Computed values

Sc4FeCoSi2Ge2 (Cm) | r²SCAN | density of states within about 0.4 eV of the Fermi level: 0.594 states/eV per atom | shear modulus (Hill average): 80.77 GPa | Young's modulus (Hill average): 198.4 GPa | energy of mixing from Sc2FeSiGe and Sc2CoSiGe in the C2/m structure: -0.507 meV/atom | Poisson's ratio (Hill average): 0.228 | longitudinal speed of sound in a polycrystal: 6.755 km/s
Ta2Pt9Ni (P4/mmm, tetragonal), neutral Pt monovacancy (site 4 of 4), simulation box of 24 atoms | GGA-PBEsol | density of states within about 0.4 eV of the Fermi level: 0.755 states/eV per atom | spin polarisation near the Fermi level: -24.78 % | net spin moment of the cell: 1.808 μB | largest spin moment on one atom: 0.602 μB
MgLa14Bi (P4/mmm, tetragonal), neutral native La interstitial, simulation box of 32 atoms | MN15-L | density of states within about 0.4 eV of the Fermi level: 1.323 states/eV per atom
BaNi4O8 (R-3m, rhombohedral), substitutional Sn on the Ni site (site 1 of 2), site fraction 1/8 | GGA-PBEsol (remark: doubtful: the cells may differ in a second way, such as a distortion that only some of them made, so their differences needn't come from the stated change) | density of states within about 0.4 eV of the Fermi level: 0.464 states/eV per atom | spin polarisation near the Fermi level: 57.55 %
La2Pt2Ge3 (P21/m), Ga substituting for Ge (3-fold site), 1 in 12 | HISS | density of states within about 0.4 eV of the Fermi level: 0.304 states/eV per atom
SrMgCu2 (P6_3/mmc, hexagonal) | HSEsol | density of states within about 0.4 eV of the Fermi level: 0.398 states/eV per atom
Sr2PdIn2Sn4 (I4/mmm, tetragonal), substitutional La on the Sr site, site fraction 1/8 | GGA-PBEsol | density of states within about 0.4 eV of the Fermi level: 0.480 states/eV per atom
Nb2CSe2 (P-3m1, trigonal), substitutional N on the C site, 11.1% N doping | rVV10 (remark: doubtful: the cells may differ in a second way, such as a distortion that only some of them made, so their differences needn't come from the stated change) | density of states within about 0.4 eV of the Fermi level: 0.270 states/eV per atom
MnSnSe4, sheet | HSE | density of states within about 0.4 eV of the Fermi level: 0.119 states/eV per atom | spin polarisation near the Fermi level: 21.70 % | largest spin moment on one atom: 3.536 μB
Ba2CaCu2ZnO6 (P4/mmm, tetragonal), neutral native Zn interstitial, simulation box of 48 atoms | r²SCAN | density of states within about 0.4 eV of the Fermi level: 0.118 states/eV per atom
Co5Pt2Pd (Pmm2) | GGA-PBEsol | density of states within about 0.4 eV of the Fermi level: 1.131 states/eV per atom | spin polarisation near the Fermi level: -52.81 % | largest spin moment on one atom: 1.817 μB
YPt2Pd3 (R-3m, rhombohedral) | r2SCAN+SOC | density of states within about 0.4 eV of the Fermi level: 0.711 states/eV per atom
Co3AlSi5 (P-1, triclinic) | r²SCAN | density of states within about 0.4 eV of the Fermi level: 0.453 states/eV per atom
BaZn2Ga6 (P4/mmm, tetragonal), neutral interstitial H atom, simulation box of 36 atoms | HSE | density of states within about 0.4 eV of the Fermi level: 0.277 states/eV per atom
WPt2 (Immm, orthorhombic), substitutional Ir on the Pt site, site fraction 1/18 | r2SCAN-L | density of states within about 0.4 eV of the Fermi level: 0.521 states/eV per atom
AgAl (Pmmn) | r²SCAN | density of states within about 0.4 eV of the Fermi level: 0.231 states/eV per atom
Hf2Cr3Si (P6_3/mmc, hexagonal), substitutional La on the Hf site, site fraction 1/12 | SOGGA | density of states within about 0.4 eV of the Fermi level: 0.918 states/eV per atom
LaPd6Bi (P4/mmm), Si substituting for Bi, 1 in 4 | GGA-PBEsol | density of states within about 0.4 eV of the Fermi level: 0.354 states/eV per atom
AgCu5 (Cmmm) | HSE | density of states within about 0.4 eV of the Fermi level: 0.236 states/eV per atom
Sc2Pd3PtZn3 (Cm, monoclinic) | GGA-PBEsol | density of states within about 0.4 eV of the Fermi level: 0.348 states/eV per atom | energy of mixing from Sc2Pt4Zn3 and Sc2Pd4Zn3 in the C2/m structure: -8.520 meV/atom
Ru5NiAl6 (P4/mmm, tetragonal), substitutional Pd on the Ru site (site 2 of 3), site fraction 1/20 | rVV10 | density of states within about 0.4 eV of the Fermi level: 0.610 states/eV per atom
Mg9In2Sn (P4/mmm, tetragonal), neutral Mg monovacancy (site 4 of 4), simulation box of 24 atoms | r²SCAN | density of states within about 0.4 eV of the Fermi level: 0.387 states/eV per atom
Y4CTe2 (P-1, triclinic), substitutional B on the C site, site fraction 1/5 | HSE | density of states within about 0.4 eV of the Fermi level: 0.489 states/eV per atom
Co4Cu7Al (Cm, monoclinic), neutral Co monovacancy (next to 1 Al, 2 Co and 9 Cu), simulation box of 36 atoms | optPBE-vdW | density of states within about 0.4 eV of the Fermi level: 0.804 states/eV per atom | spin polarisation near the Fermi level: -50.60 % | net spin moment of the cell: 13.53 μB | largest spin moment on one atom: 1.310 μB